{"formula": "RuCo5Cu2", "sg": "Immm", "xc": "vdW-DF2", "remark": "doubtful: it includes the strain energy of another functional's geometry", "formation energy [eV per atom]": 0.20}
{"formula": "Pd2GdSiGe", "sg": "No. 63", "xc": "HSE06", "formation energy [eV per atom]": -0.99}
{"formula": "Pt2ScSi2", "sg": "No. 129", "xc": "r2SCAN", "formation energy [eV per atom]": -1.03}
{"formula": "ZnNiBe6", "sg": "No. 166", "xc": "PET-OMat-S (machine-learned potential)", "formation energy [eV per atom]": -0.09}
{"formula": "Ga3AgAu4Ca2", "sg": "No. 115", "xc": "HSE06", "remark": "doubtful: it includes the strain energy of another functional's geometry", "formation energy [eV per atom]": -0.49}
{"formula": "YSc3Rh4Te4", "sg": "P-43m", "xc": "r2SCAN", "formation energy [eV per atom]": -1.21}
{"formula": "Ga4Cu2P2Se3S", "sg": "No. 5", "xc": "HSE06", "formation energy [eV per atom]": -0.60}
{"formula": "CaB4", "sg": "No. 62", "xc": "MACE-MPA-0 (machine-learned potential)", "formation energy [eV per atom]": -0.24}
{"formula": "Ga5Al3P4As4", "sg": "No. 2", "xc": "LDA", "remark": "doubtful: it includes the strain energy of another functional's geometry", "formation energy [eV per atom]": -0.13}
{"formula": "Ga6Cd3Zn2LiBa3", "sg": "No. 5", "xc": "HSE06", "remark": "doubtful: it includes the strain energy of another functional's geometry", "formation energy [eV per atom]": -0.34}
{"formula": "Sn3Nb2S10", "sg": "No. 12", "case": "isolated sheet, 1 layer", "xc": "PET-MAD-S 1.6+D3(BJ) (machine-learned potential)", "formation energy [eV per atom]": -0.73}
{"formula": "CsRbTe3", "sg": "Cmc21", "xc": "PBEsol", "formation energy [eV per atom]": -0.73}
{"formula": "Al4In6P7NAs2", "sg": "No. 6", "xc": "PBEsol", "formation energy [eV per atom]": -0.25}
{"formula": "RhFeBaAs2", "sg": "No. 119", "xc": "HSE06", "remark": "doubtful: it includes the strain energy of another functional's geometry", "formation energy [eV per atom]": -0.53}
{"formula": "Sn2HgBi2", "sg": "P4/mbm", "xc": "r²SCAN+SOC", "formation energy [eV per atom]": 0.17}
{"formula": "CuZnRh3Lu3Mg", "sg": "No. 6", "xc": "BEEF-vdW", "remark": "doubtful: it includes the strain energy of another functional's geometry", "formation energy [eV per atom]": -0.63}